Simulation summary

* aluminium nitride, substitutional osmium on the aluminum site, net charge +2, electron spin 1/2, roughly Cs local symmetry: r2SCAN on HSE06 geometries net spin on all the Al atoms 0.07 electrons, net spin on all the N atoms 0.31 electrons, net spin on all the Os atoms 0.62 electrons